Calculated properties

AsAt3 [R-3], at 6 GPa by r2SCAN+D3(BJ) (remark: without LO-TO splitting) → top optical phonon 197 cm-1
Sc3FeO [Pm-3m] by WC → net moment 0.26 μB/atom
NaCuHgSnS4 [I-4] by DFT (r2SCAN) → energy of formation -0.59 eV/atom
ordered InSe0.75S0.25 [R3m], under uniaxial strain of -1% in the [11-20] direction by MACE-MPA-0+D3(BJ) (machine-learned potential) → energy relative to the unstrained cell 0.549 meV/atom, uniaxial stress, positive in tension -0.597 GPa
Cu2SiO3 [Cmc2_1], (100) biaxial strain, ε = -1.6% by r2SCAN+D3(BJ) → volume 12.3 Å³/atom
wurtzite BeTe [P63mc], at 2 GPa by DFT-PBEsol → calculated smallest direct gap 2.808 eV; vs measured: BeTe (zinc blende, F-43m) at ambient pressure: smallest direct gap 4.1 eV (300 K, optical reflection)
ZnSnSb2 [R3m] by DFT (r2SCAN) → lowest optical phonon at the zone centre (negative if imaginary) 36.67 cm⁻¹
ordered Mg0.2Cd0.4Hg0.4Te [I-4m2] by AM05 → calculated smallest direct gap 0.271 eV